## Ge, nearest-neighbor Bi_Ge–S_Ge pair, at the measured lattice, charge 0, spin 1/2, about Cs symmetry, nucleus: Ge with 3 Ge at 2.43 to 2.45 Å and 1 Bi at 2.72 Å, 6.18 Å from the atom with the most spin
r2SCAN on HSE06 geometries results
remark: this charge is never the stable one; sensitive to the k-mesh; rough, as it's sensitive to the k-mesh; the isotropic part lacks core polarization
a_iso(⁷³Ge): -28.4 MHz
⁷³Ge axial hyperfine parameter b (defined by A∥ = a + 2b): -0.97 MHz

## rutile GeO2, Mo_Ge defect, charge 0, spin 1, about D2h symmetry, nucleus: Ge with 6 O at 1.86 to 1.92 Å, 2.92 Å from the atom with the most spin, mean of 2 alike
r2SCAN on HSE06 geometries results
remark: the isotropic part lacks core polarization
a_iso(⁷³Ge): -24.3 MHz
⁷³Ge axial hyperfine parameter b (defined by A∥ = a + 2b): -0.26 MHz

## zincblende Si0.5Ge0.5, nearest-neighbor Sn_Ge–v_Si pair, an ordered alloy, charge 0, spin 1, about C3v symmetry, nucleus: Ge with 3 Si at 2.40 to 2.45 Å, with the most spin, mean of 3 alike
DD-PBE0 on HSE06 geometries results
remark: the ground state is unsure; probably depends on the cell's size; the isotropic part lacks core polarization
a_iso(⁷³Ge): -43.8 MHz
⁷³Ge axial hyperfine parameter b (defined by A∥ = a + 2b): -5.26 MHz